Calculated properties

Crystal & Case & Theory & Remark & Adsorption energy before reaction (negative if bound) [eV] & Reaction energy (from the separated reactants to the product) [eV] \\
\hline
hydroxylated (101) face of α-cristobalite (SiO2) bearing 4.9 Q³ silanols per nm² & etch step (*O)3SiF + H2O(g) → (*O)2SiF(OH) + *OH (H2O breaking the Si-O back bond; biaxially strained by -2%), 1.57 nm² cell & HSE06-D3(BJ)//r2SCAN+rVV10 with a ωB97M-V cluster correction & not checked against measurements & -0.66 & 0.03 \\